amorphous In-Ga oxide (In:Ga = 1:2), H atom (neighbours Ga at 1.58 Å (which has 3 O), Ga at 1.89 Å (4 O), In at 2.42 Å (4 O); nearest O at 2.51 and 2.63 Å) at an O vacancy holding one H (charge 0; as H on metal; the missing O was bonded to 1 In and 3 Ga; nearest metals Ga at 1.4 Å, Ga at 2.2 Å, In at 2.3 Å, Ga at 2.7 Å and Ga at 3.3 Å); HSE06 on r2SCAN geometries (remark: a learned potential made the glass; it may ionize in a larger cell; this form is never the stable one in HSE06); s-like net spin within the atom's PAW radius 0.002 electrons
amorphous mixed oxide of indium, gallium and zinc in the atomic proportions 1:1:4, Zn atom (neighbours O at 1.93, 1.93 and 2.08 Å; nearest metal Zn at 2.64 Å; 1.68 Å from the defect) with the most spin in its sphere at an O vacancy with one H 2.3 Å away (charge 0; as H on metal; the missing O was bonded to 1 In and 3 Zn; the metals nearest to the vacant site are Zn at 1.7 Å, Zn at 1.8 Å, Zn at 1.8 Å, In at 2.3 Å and Ga at 3.6 Å); r2SCAN (remark: a learned potential made the glass; it may ionize in a larger cell; this form is never the stable one in HSE06); s-like net spin within the atom's PAW radius 0.046 electrons; atomic p spin population (PAW sphere) 0.060 electrons; l = 2 spin population in the atom's PAW augmentation sphere 0.014 electrons
amorphous mixed oxide of indium, gallium and zinc in the atomic proportions 1:1:2, Ga atom (neighbours O at 1.84, 1.84, 1.88 and 1.90 Å; nearest metal In at 3.08 Å; 6.63 Å from the defect) at an O vacancy holding one H (charge 0; as H on metal; the missing O was bonded to 2 Ga and 1 Zn; nearest metals Ga at 1.5 Å, Zn at 2.0 Å, In at 3.0 Å, Zn at 3.2 Å and Zn at 3.3 Å); HSE06 on r2SCAN geometries (remark: a learned potential made the glass; this form is never the stable one in HSE06); s-like net spin within the atom's PAW radius 0.007 electrons; atomic p spin population (PAW sphere) 0.006 electrons; l = 2 spin population in the atom's PAW augmentation sphere 0.001 electrons
amorphous Ga-Zn mixed oxide with a molar Ga-to-Zn ratio of 1:2, O atom (neighbours Ga at 1.91 Å (which has 3 O), Ga at 1.92 Å (4 O), Zn at 2.03 Å (5 O), Zn at 2.07 Å (4 O); 3.08 Å from the defect) at an O vacancy holding one H (charge 0; as H on metal; the missing O was bonded to 3 Ga; nearest metals Ga at 1.7 Å, Ga at 1.9 Å, Ga at 2.3 Å, Zn at 3.4 Å and Zn at 3.7 Å); LAK on r2SCAN geometries (remark: a learned potential made the glass; it may ionize in a larger cell; this form is never the stable one in HSE06); s-like net spin within the atom's PAW radius 0.010 electrons; atomic p spin population (PAW sphere) 0.028 electrons
amorphous InGaZnO4 of low density (5.24 g/cm³), Ga atom (neighbours O at 1.84, 1.86 and 1.96 Å; nearest metal Zn at 2.74 Å; 1.85 Å from the defect) with the most spin in its sphere at an O vacancy holding one H (charge 0; as H on metal; the missing O was bonded to 2 Ga and 1 Zn; nearest metals Zn at 1.6 Å, Ga at 1.9 Å, Ga at 2.7 Å, Zn at 2.8 Å and Zn at 3.6 Å); LAK on r2SCAN geometries (remark: a learned potential made the glass; this form is never the stable one in HSE06); s-like net spin within the atom's PAW radius 0.138 electrons; atomic p spin population (PAW sphere) 0.123 electrons; l = 2 spin population in the atom's PAW augmentation sphere 0.002 electrons
amorphous In-Ga-Zn oxide (In:Ga:Zn = 2:1:1), In atom (neighbours O at 2.11, 2.18, 2.21, 2.22, 2.28 and 2.39 Å; nearest metal Zn at 3.06 Å; 5.0 Å from the defect) at an O vacancy (charge +1; the missing O was bonded to 2 In, 1 Ga and 1 Zn; nearest metals Ga at 2.2 Å, Zn at 2.2 Å, In at 2.4 Å, In at 2.7 Å and In at 3.2 Å); LAK on r2SCAN geometries (remark: a learned potential made the glass; this form is never the stable one in HSE06); s-like net spin within the atom's PAW radius 0.002 electrons; atomic p spin population (PAW sphere) 0.001 electrons; l = 2 spin population in the atom's PAW augmentation sphere 0.001 electrons
amorphous Ga-Zn mixed oxide with a molar Ga-to-Zn ratio of 1:5, Zn atom (neighbours O at 1.87, 1.91, 1.95 and 2.31 Å; nearest metal Zn at 2.59 Å; 4.52 Å from the defect) at an O vacancy holding one H (charge 0; as H on metal; the missing O was bonded to 5 Zn; nearest metals Zn at 2.0 Å, Zn at 2.2 Å, Zn at 2.2 Å, Zn at 2.4 Å and Zn at 2.5 Å); r2SCAN (remark: a learned potential made the glass; it may ionize in a larger cell; this form is never the stable one in HSE06); s-like net spin within the atom's PAW radius 0.005 electrons; atomic p spin population (PAW sphere) 0.003 electrons; l = 2 spin population in the atom's PAW augmentation sphere 0.002 electrons
amorphous In-Ga-Zn oxide (In:Ga:Zn = 2:1:3), In atom (neighbours O at 2.09, 2.20, 2.24, 2.27 and 2.31 Å; nearest metal Zn at 2.96 Å; 1.83 Å from the defect) at an O vacancy with one H 2.1 Å away (charge 0; as H on metal; the missing O was bonded to 2 In, 1 Ga and 1 Zn; the metals nearest to the vacant site are In at 1.7 Å, In at 1.8 Å, Ga at 2.5 Å, Zn at 2.6 Å and Zn at 3.2 Å); LAK on r2SCAN geometries (remark: a learned potential made the glass; this form is never the stable one in HSE06); s-like net spin within the atom's PAW radius 0.051 electrons; atomic p spin population (PAW sphere) 0.054 electrons; l = 2 spin population in the atom's PAW augmentation sphere 0.015 electrons
amorphous mixed oxide of indium, gallium and zinc in the atomic proportions 1:3:6, In atom (neighbours O at 2.06, 2.09, 2.10, 2.15 and 2.28 Å; nearest metal Zn at 2.66 Å; 4.02 Å from the defect) at an O vacancy with one H 2.8 Å away (charge 0; as H on metal; the missing O was bonded to 2 In, 1 Ga and 1 Zn; the metals nearest to the vacant site are In at 1.2 Å, Zn at 1.9 Å, Ga at 2.5 Å, In at 3.2 Å and Zn at 3.4 Å); r2SCAN (remark: a learned potential made the glass; it may ionize in a larger cell; this form is never the stable one in HSE06); s-like net spin within the atom's PAW radius 0.005 electrons; atomic p spin population (PAW sphere) 0.001 electrons; l = 2 spin population in the atom's PAW augmentation sphere 0.001 electrons
amorphous In-Ga-Zn oxide (In:Ga:Zn = 1:4:1), In atom (neighbours O at 2.01, 2.05, 2.07 and 2.08 Å; nearest metal Ga at 3.16 Å; 3.41 Å from the defect) at an O vacancy holding one H (charge 0; as H on metal; the missing O was bonded to 3 Ga; nearest metals Ga at 1.8 Å, Ga at 2.1 Å, Ga at 2.3 Å, Zn at 2.8 Å and Ga at 3.1 Å); HSE06 on r2SCAN geometries (remark: a learned potential made the glass; this form is never the stable one in HSE06); s-like net spin within the atom's PAW radius 0.004 electrons; atomic p spin population (PAW sphere) 0.001 electrons; l = 2 spin population in the atom's PAW augmentation sphere 0.000 electrons
amorphous In-Zn mixed oxide with a molar In-to-Zn ratio of 1:2, In atom (neighbours O at 2.16, 2.18, 2.26, 2.29 and 2.59 Å; nearest metal Zn at 2.86 Å; 1.78 Å from the defect) with the most spin in its sphere at an O vacancy with one H 2.4 Å away (charge 0; as H on metal; the missing O was bonded to 2 In and 1 Zn; the metals nearest to the vacant site are In at 1.8 Å, Zn at 1.8 Å, In at 2.4 Å, In at 3.1 Å and Zn at 3.7 Å); r2SCAN (remark: a learned potential made the glass; this form is never the stable one in HSE06); s-like net spin within the atom's PAW radius 0.088 electrons; atomic p spin population (PAW sphere) 0.068 electrons; l = 2 spin population in the atom's PAW augmentation sphere 0.008 electrons
amorphous Ga-Zn mixed oxide with a molar Ga-to-Zn ratio of 2:1, O atom (neighbours Ga at 1.80 Å (which has 4 O), Ga at 1.85 Å (4 O), Zn at 1.97 Å (4 O); 2.37 Å from the defect) at an O vacancy (charge +1; the missing O was bonded to 2 Ga and 1 Zn; nearest metals Ga at 1.7 Å, Zn at 2.3 Å, Ga at 3.1 Å, Ga at 3.3 Å and Ga at 3.4 Å); LAK on r2SCAN geometries (remark: a learned potential made the glass; it may ionize in a larger cell; this form is never the stable one in HSE06); s-like net spin within the atom's PAW radius 0.011 electrons; atomic p spin population (PAW sphere) 0.060 electrons
amorphous In-Zn mixed oxide with a molar In-to-Zn ratio of 1:1, O atom (neighbours Zn at 1.93 Å (which has 3 O), Zn at 1.93 Å (4 O), Zn at 1.99 Å (4 O), Zn at 2.17 Å (4 O); 3.57 Å from the defect) at an O vacancy holding one H (charge 0; as H on metal; the missing O was bonded to 1 In and 2 Zn; nearest metals Zn at 1.6 Å, In at 2.1 Å, Zn at 2.3 Å, In at 2.9 Å and Zn at 3.4 Å); HSE06 on r2SCAN geometries (remark: a learned potential made the glass; this form is never the stable one in HSE06); s-like net spin within the atom's PAW radius 0.005 electrons; atomic p spin population (PAW sphere) 0.071 electrons
amorphous mixed oxide of indium, gallium and zinc in the atomic proportions 2:3:1, O atom (neighbours Ga at 2.05 Å (which has 5 O), In at 2.14 Å (5 O), In at 2.16 Å (6 O), In at 2.25 Å (4 O); 5.12 Å from the defect) at an O vacancy with one H 6.0 Å away (charge 0; as H on metal; the missing O was bonded to 1 In and 2 Ga; the metals nearest to the vacant site are In at 2.0 Å, Zn at 2.2 Å, Ga at 2.5 Å, Ga at 3.0 Å and In at 3.1 Å); LAK on r2SCAN geometries (remark: a learned potential made the glass; this form is never the stable one in HSE06); s-like net spin within the atom's PAW radius 0.007 electrons; atomic p spin population (PAW sphere) 0.063 electrons
amorphous In-Ga mixed oxide with a molar In-to-Ga ratio of 1:1, In atom (neighbours O at 2.05, 2.06, 2.10, 2.27 and 2.30 Å; nearest metal Ga at 2.90 Å; 3.81 Å from the defect) at an O vacancy (charge +1; the missing O was bonded to 1 In and 2 Ga; nearest metals Ga at 1.6 Å, In at 2.1 Å, Ga at 2.8 Å, In at 3.4 Å and Ga at 3.5 Å); r2SCAN (remark: a learned potential made the glass); s-like net spin within the atom's PAW radius 0.004 electrons; atomic p spin population (PAW sphere) 0.002 electrons; l = 2 spin population in the atom's PAW augmentation sphere 0.000 electrons
amorphous mixed oxide of indium, gallium and zinc in the atomic proportions 3:1:1, H atom (neighbours Ga at 1.58 Å (which has 3 O), In at 2.23 Å (4 O); nearest O at 2.29 and 2.47 Å) at an O vacancy with one H 3.0 Å away (charge 0; as H on metal; the missing O was bonded to 2 In, 1 Ga and 1 Zn; the metals nearest to the vacant site are In at 2.0 Å, In at 2.1 Å, In at 2.5 Å, Zn at 2.6 Å and Ga at 3.2 Å); LAK on r2SCAN geometries (remark: a learned potential made the glass; this form is never the stable one in HSE06); s-like net spin within the atom's PAW radius 0.012 electrons
amorphous mixed oxide of indium, gallium and zinc in the atomic proportions 1:2:1, O atom (neighbours Ga at 1.93 Å (which has 3 O), In at 2.15 Å (6 O), In at 2.22 Å (5 O); 2.9 Å from the defect) at an O vacancy holding one H (charge 0; as H on metal; the missing O was bonded to 1 In, 2 Ga and 1 Zn; nearest metals Ga at 1.8 Å, In at 1.9 Å, Zn at 2.6 Å, Ga at 2.6 Å and In at 3.6 Å); HSE06 on r2SCAN geometries (remark: a learned potential made the glass; this form is never the stable one in HSE06); s-like net spin within the atom's PAW radius 0.007 electrons; atomic p spin population (PAW sphere) 0.069 electrons
amorphous Ga-Zn mixed oxide with a molar Ga-to-Zn ratio of 5:1, Ga atom (neighbours O at 1.80, 1.83, 1.86 and 1.87 Å; nearest metal Ga at 3.04 Å; 3.36 Å from the defect) at an O vacancy holding one H (charge 0; as H on metal; the missing O was bonded to 2 Ga and 1 Zn; nearest metals Ga at 1.6 Å, Zn at 2.1 Å, Ga at 2.8 Å, Ga at 3.1 Å and Ga at 3.2 Å); LAK on r2SCAN geometries (remark: a learned potential made the glass; this form is never the stable one in HSE06); s-like net spin within the atom's PAW radius 0.005 electrons; atomic p spin population (PAW sphere) 0.005 electrons; l = 2 spin population in the atom's PAW augmentation sphere 0.001 electrons
amorphous mixed oxide of indium, gallium and zinc in the atomic proportions 2:1:2, In atom (neighbours O at 2.07, 2.11, 2.12, 2.16 and 2.18 Å; nearest metal Zn at 3.00 Å; 5.28 Å from the defect) at an O vacancy holding one H (charge 0; as H on metal; the missing O was bonded to 2 Ga and 1 Zn; nearest metals Ga at 1.7 Å, Zn at 1.9 Å, Ga at 2.3 Å, Zn at 3.0 Å and In at 3.4 Å); HSE06 on r2SCAN geometries (remark: a learned potential made the glass; it may ionize in a larger cell; this form is never the stable one in HSE06); s-like net spin within the atom's PAW radius 0.007 electrons; atomic p spin population (PAW sphere) 0.003 electrons; l = 2 spin population in the atom's PAW augmentation sphere 0.001 electrons
amorphous mixed oxide of indium, gallium and zinc in the atomic proportions 5:1:6, O atom (neighbours Zn at 1.91 Å (which has 3 O), In at 2.14 Å (6 O), In at 2.20 Å (6 O); 2.99 Å from the defect) at an O vacancy holding one H (charge 0; as H on metal; the missing O was bonded to 1 In, 1 Ga and 1 Zn; nearest metals Zn at 1.7 Å, Ga at 1.8 Å, In at 2.3 Å, Zn at 3.4 Å and Zn at 3.5 Å); HSE06 on r2SCAN geometries (remark: a learned potential made the glass; it may ionize in a larger cell; this form is never the stable one in HSE06); s-like net spin within the atom's PAW radius 0.006 electrons; atomic p spin population (PAW sphere) 0.059 electrons
amorphous In-Ga-Zn oxide (In:Ga:Zn = 4:1:1), In atom (neighbours O at 2.03, 2.08, 2.08 and 2.08 Å; nearest metal Zn at 3.02 Å; 2.51 Å from the defect) at an O vacancy with one H 4.0 Å away (charge 0; as H on metal; the missing O was bonded to 3 In and 1 Ga; the metals nearest to the vacant site are In at 1.8 Å, In at 1.9 Å, In at 2.5 Å, In at 3.3 Å and In at 3.4 Å); LAK on r2SCAN geometries (remark: a learned potential made the glass; it may ionize in a larger cell; this form is never the stable one in HSE06); s-like net spin within the atom's PAW radius 0.001 electrons; atomic p spin population (PAW sphere) -0.002 electrons; l = 2 spin population in the atom's PAW augmentation sphere 0.000 electrons
amorphous Ga-Zn mixed oxide with a molar Ga-to-Zn ratio of 1:1, Zn atom (neighbours O at 1.93, 1.95 and 1.99 Å; nearest metal Zn at 2.89 Å; 1.74 Å from the defect) at an O vacancy with one H 3.2 Å away (charge 0; as H on metal; the missing O was bonded to 2 Ga and 1 Zn; the metals nearest to the vacant site are Ga at 1.6 Å, Zn at 1.7 Å, Zn at 2.6 Å, Ga at 3.1 Å and Ga at 3.2 Å); r2SCAN (remark: a learned potential made the glass; this form is never the stable one in HSE06); s-like net spin within the atom's PAW radius 0.027 electrons; atomic p spin population (PAW sphere) 0.041 electrons; l = 2 spin population in the atom's PAW augmentation sphere 0.015 electrons
amorphous In-Zn mixed oxide with a molar In-to-Zn ratio of 2:1, In atom (neighbours O at 2.08, 2.12, 2.12, 2.14, 2.21 and 2.54 Å; nearest metal Zn at 3.20 Å; 4.69 Å from the defect) at an O vacancy holding one H (charge 0; as H on metal; the missing O was bonded to 2 In and 1 Zn; nearest metals In at 2.1 Å, In at 2.2 Å, Zn at 2.8 Å, In at 3.5 Å and Zn at 3.7 Å); LAK on r2SCAN geometries (remark: a learned potential made the glass; it may ionize in a larger cell; this form is never the stable one in HSE06); s-like net spin within the atom's PAW radius 0.002 electrons; atomic p spin population (PAW sphere) 0.001 electrons; l = 2 spin population in the atom's PAW augmentation sphere 0.001 electrons
amorphous In-Ga-Zn oxide (In:Ga:Zn = 5:1:3), In atom (neighbours O at 2.07, 2.12, 2.15 and 2.23 Å; nearest metal Ga at 2.98 Å; 2.04 Å from the defect) with the most spin in its sphere at an O vacancy with one H 2.3 Å away (charge 0; as H on metal; the missing O was bonded to 3 In and 1 Zn; the metals nearest to the vacant site are In at 1.9 Å, In at 2.0 Å, In at 2.7 Å, Zn at 2.7 Å and In at 3.4 Å); HSE06 on r2SCAN geometries (remark: a learned potential made the glass; the structure isn't a minimum in HSE06; this form is never the stable one in HSE06); s-like net spin within the atom's PAW radius 0.057 electrons; atomic p spin population (PAW sphere) 0.058 electrons; l = 2 spin population in the atom's PAW augmentation sphere 0.010 electrons
amorphous In-Ga-Zn oxide (In:Ga:Zn = 4:2:3), H atom (neighbours Zn at 1.68 Å (which has 3 O), Zn at 1.70 Å (3 O); nearest O at 2.69 and 2.73 Å) at an O vacancy holding one H (charge 0; as H on metal; the missing O was bonded to 1 In, 1 Ga and 2 Zn; nearest metals Zn at 1.8 Å, Ga at 1.9 Å, Zn at 2.1 Å, In at 2.6 Å and Zn at 3.3 Å); LAK on r2SCAN geometries (remark: a learned potential made the glass; it may ionize in a larger cell; this form is never the stable one in HSE06); s-like net spin within the atom's PAW radius 0.025 electrons
amorphous Ga2O3, Ga atom (neighbours O at 1.88, 1.89 and 1.90 Å; nearest metal Ga at 3.03 Å; 2.27 Å from the defect) with the most spin in its sphere at an O vacancy holding one H (charge 0; as H on metal; the missing O was bonded to 3 Ga; nearest metals Ga at 1.9 Å, Ga at 2.1 Å, Ga at 2.3 Å, Ga at 3.1 Å and Ga at 3.1 Å); LAK on r2SCAN geometries (remark: a learned potential made the glass; this form is never the stable one in HSE06); s-like net spin within the atom's PAW radius 0.192 electrons; atomic p spin population (PAW sphere) 0.100 electrons; l = 2 spin population in the atom's PAW augmentation sphere 0.006 electrons
amorphous In-Ga mixed oxide with a molar In-to-Ga ratio of 3:1, H atom (neighbours Ga at 1.54 Å (which has 3 O); nearest O at 2.27 and 2.75 Å) at an O vacancy holding one H (charge 0; as H on metal; the missing O was bonded to 2 In and 1 Ga; nearest metals In at 2.0 Å, Ga at 2.2 Å, Ga at 2.9 Å, In at 3.3 Å and In at 3.6 Å); LAK on r2SCAN geometries (remark: a learned potential made the glass; it may ionize in a larger cell; this form is never the stable one in HSE06); s-like net spin within the atom's PAW radius 0.009 electrons
amorphous In-Ga mixed oxide with a molar In-to-Ga ratio of 2:1, O atom (neighbours Ga at 1.97 Å (which has 5 O), Ga at 1.99 Å (4 O), In at 2.20 Å (5 O), In at 2.48 Å (5 O), In at 2.55 Å (6 O); 2.31 Å from the defect) at an O vacancy with one H 2.7 Å away (charge 0; as H on metal; the missing O was bonded to 2 In and 2 Ga; the metals nearest to the vacant site are In at 1.9 Å, Ga at 2.1 Å, In at 2.2 Å, Ga at 2.5 Å and Ga at 3.6 Å); LAK on r2SCAN geometries (remark: a learned potential made the glass; this form is never the stable one in HSE06); s-like net spin within the atom's PAW radius 0.006 electrons; atomic p spin population (PAW sphere) 0.085 electrons
amorphous In-Zn mixed oxide with a molar In-to-Zn ratio of 5:1, O atom (neighbours Zn at 1.85 Å (which has 3 O), Zn at 1.98 Å (4 O), In at 2.08 Å (4 O); 2.38 Å from the defect) with the most spin in its sphere at interstitial H (charge 0; as H on metal; nearest metals Zn at 1.8 Å, In at 2.2 Å, In at 2.8 Å, In at 3.0 Å and Zn at 3.1 Å); r2SCAN (remark: a learned potential made the glass; the structure isn't a minimum in HSE06; this form is never the stable one in HSE06); s-like net spin within the atom's PAW radius 0.004 electrons; atomic p spin population (PAW sphere) 0.252 electrons